Within r2SCAN on HSE06 geometries, a Pt-on-Al substitution (Pt(Al)) in sapphire (aluminum oxide) (charge -1, spin 1, about C3 symmetry) is found to have a combined contribution of all aluminum atoms to the net spin magnetisation of 0.00 electrons, a combined contribution of all oxygen atoms to the net spin magnetisation of 0.67 electrons and a combined contribution of all platinum atoms to the net spin magnetisation of 1.33 electrons.
Within r2SCAN on HSE06 geometries, a defect pair of a Li interstitial and an Al-on-Si substitution (Liᵢ–Al(Si)) in α-quartz silica (charge -1, spin 1/2, about C1 symmetry) (remark: this charge is never the stable one) is found to have a combined contribution of all aluminum atoms to the net spin magnetisation of 0.00 electrons, a combined contribution of all lithium atoms to the net spin magnetisation of 0.01 electrons, a combined contribution of all oxygen atoms to the net spin magnetisation of 0.47 electrons and a combined contribution of all silicon atoms to the net spin magnetisation of 0.52 electrons.
B on Al's site next to interstitial N in wurtzite AlN in P63mc (charge +1, spin 1, about Cs symmetry) was studied in HSE06 (remark: the ground state is unsure), where its combined contribution of all aluminum atoms to the net spin magnetisation equals 0.11 electrons, its combined contribution of all boron atoms to the net spin magnetisation equals 0.05 electrons and its combined contribution of all nitrogen atoms to the net spin magnetisation equals 1.84 electrons.
A defect pair of antisite Si on the C sublattice and an Al-on-Si substitution (Si(C)–Al(Si)) in 4H-silicon carbide (4H polytype, charge 0, spin 1/2, on the quasi-cubic site of C and the quasi-cubic site of Si, about C3v symmetry) was studied in DD-PBE0 on HSE06 geometries, where its combined contribution of all aluminum atoms to the net spin magnetisation equals 0.12 electrons, its combined contribution of all carbon atoms to the net spin magnetisation equals 0.34 electrons and its combined contribution of all silicon atoms to the net spin magnetisation equals 0.54 electrons.
Within HSE06, a defect pair of a Mn-on-Ga substitution and an Al-on-Ga substitution (Mn(Ga)–Al(Ga)) in GaN (gallium nitride) (charge 0, spin 2, about Cs symmetry) is found to have a combined contribution of all aluminum atoms to the net spin magnetisation of 0.01 electrons, a combined contribution of all gallium atoms to the net spin magnetisation of 0.09 electrons, a combined contribution of all manganese atoms to the net spin magnetisation of 3.82 electrons and a combined contribution of all nitrogen atoms to the net spin magnetisation of 0.08 electrons.